Simulation summary

Zr2Si (100) (space group I4/mmm), 7.7 Å slab
functional: DFT-HSE06
calculated band-gap energy: 0.0 eV
measured: bulk Zr2Si (tetragonal, I4/mcm): band gap 0 eV (metallic, no gap)

Cd2SnZn2Te5 (space group Cm), neutral Te vacancy (next to 3 Cd and 1 Zn), 30-atom cell, from the pure elements
functional: MACE-MPA-0+D3(BJ) (machine-learned potential)
ΔEf: 2.1 eV

Ba2MgB2O6 (space group R-3m), Se_O, 1/24 substitution
functional: DFT-PBEsol
ΔE_sub: 5.0 eV

Ti2Ir (space group I4/mmm), neutral Ir_Ti, periodic cell with 27 atoms
functional: MS-PBEl
average DOS within approximately ±0.4 eV of the Fermi level: 0.592 states/eV per atom